First-principles data

HSE06 run on triclinic CaCoP2O7 in No. 2 finished: high-frequency dielectric constant ε_∞ = 2.86, refr. index = 1.69, linear birefringence = 0.017, R (below E_g) = 0.066, α_el = 11.5 Å³ per formula unit
r2SCAN+rVV10 run on orthorhombic SbAsSe3 in No. 62 finished: ΔE_hull = 14 meV atom⁻¹, cohesive energy per atom = 2.99 eV atom⁻¹, mass density = 5.58 g cm⁻³, formation energy with SOC = -0.194 eV atom⁻¹
r2SCAN + spin-orbit coupling run on orthorhombic potassium yttrium diphosphate in No. 63, n-type conduction finished: 600 K Seebeck coefficient when doped to 1e+18 carriers per cubic centimeter = -500 μV/K, 600 K Seebeck coefficient when doped to 1e+19 carriers per cubic centimeter = -304 μV/K, 600 K Seebeck coefficient when doped to 1e+20 carriers per cubic centimeter = -130 μV/K
r²SCAN run on orthorhombic ErAsSe in No. 62, T = 300 K finished: κ-weighted median phonon group velocity for transport along the most conductive direction = 1.5 km/s, median phonon lifetime (heat-carrying modes, κ_max direction) = 9.1 ps